Calculated properties

| crystal | system | theory | Pd height change z(17.2 fs) − z(0) [Å] | Pd height change z(36.91 fs) − z(0) [Å] | Pd height change z(59.46 fs) − z(0) [Å] | Pd height change z(81.36 fs) − z(0) [Å] | Pd height change z(113 fs) − z(0) [Å] | Pd height change z(148.98 fs) − z(0) [Å] |
|---|---|---|---|---|---|---|---|---|
| clean Pd(110) surface | recoil ejection of Pd from the surface, recoil atom: outermost Pd, Pd–Pd bonds to surface: 7, direction: outward normal, recoil energy: 5.061 eV, cell area: 0.86 nm², temperature: 0 K, trajectories: 1 | r2SCAN molecular dynamics | 0.51 | 1.05 | 1.58 | 2.02 | 2.55 | 3.04 |